DFT results

## β-Ga₂O₃ in C2/m, Ge-Mg pair (Ge_Ga–Mg_Ga), charge +1, spin 1/2, on the Ga site with 4 O at a mean 1.84 Å and the Ga site with 6 O at a mean 2.00 Å, about C1 symmetry, nucleus: Ga with 4 O at 1.82 to 1.90 Å, 1.9 Å from the atom with the most spin, the lower in isotropic coupling's size of 2 such
DFT-HSE06 results
⁶⁹Ga quadrupole coupling constant: 30.8 MHz
asymmetry parameter of the electric-field-gradient (EFG) tensor: 0.56
integrated spin magnetization in the atom's Voronoi volume: -0.005 electrons
PAW-sphere s spin population of the atom: -0.003 electrons
p-orbital spin population in the atom's PAW sphere: -0.007 electrons
d contribution to the site's PAW-sphere spin magnetisation: 0.003 electrons

## alpha-GaN, Mn-N pair (Mn_Ga–Nᵢ), charge +1, spin 2, about Cs symmetry, nucleus: Ga with 4 N at 1.89 to 1.91 Å, 3.54 Å from the atom with the most spin
DFT-HSE06 results
remark: a state with opposed spins is lower; not HSE06's ground state
⁶⁹Ga quadrupole coupling constant: 36.8 MHz
asymmetry parameter of the electric-field-gradient (EFG) tensor: 0.08
integrated spin magnetization in the atom's Voronoi volume: -0.009 electrons
PAW-sphere s spin population of the atom: -0.004 electrons
p-orbital spin population in the atom's PAW sphere: -0.014 electrons
d contribution to the site's PAW-sphere spin magnetisation: 0.002 electrons